First-principles data

Within PBEsol, Cu at a (112̄4)[11̄00] STGB in hcp Ru (1.55 solute atoms/nm²) (remark: the same calculation in r2SCAN missed its lab check) is found to have an E_seg at the most stable site (reference: most stable site in bulk Ru, negative = bound) of -0.58 eV.